Calculated properties

## AlH2(acac)* → AlH2* + acac* on Ru(0001), acac: acetylacetonate
RPBE//rev-vdW-DF2 results
remark: this method puts whole depositions too far uphill
reaction energy with each species adsorbed separately: 1.93 eV